Simulation summary

tungsten molybdenum telluride WMoTe4 (Pmma, no. 51), two-dimensional (2D) nanosheet, 1 monolayer / HSE06@PBE / valence band maximum below the vacuum level 4.86 eV